Calculated properties

substrate-free HfO₂ film with a thickness of 8 cation layers, cut parallel to the (011) plane of the polar Pca21 crystal, polarization along c, 1 NH₂⁻ adsorbed on the positive surface and 1 H⁺ on the negative surface per 37 Å² cell by PBEsol on r2SCAN+rVV10 geometries (remark: not checked against measurements; rough, as the bare film leaves this phase) → E(products) − E(reactants) per pair of charges put on the faces when the bare slab takes up NH₃ -0.373 eV
BPSG (Si₂₈B₆P₄O₇₅ model, Si:B:P = 14:3:2), reaction B-O + HF → B-F + H-O of one molecule with one B-O bond, one reaction site chosen for a low transition state: 1.37 Å bond, attacked B 3-fold coordinated by O, leaving O linked to 1 B and 1 Si at 127° from the bond by PBE0-D3(BJ) on r2SCAN+rVV10 geometries (remark: the glass is a bond-switching model) → calculated E_LUMO − E_HOMO at Γ for the starting cell without the molecule 7.81 eV, calculated Γ-point band gap of the supercell in the pre-reaction complex 7.78 eV, calculated supercell bandgap at the Γ point in the transition state 7.79 eV, calculated Eg (supercell, Γ, product state) 7.80 eV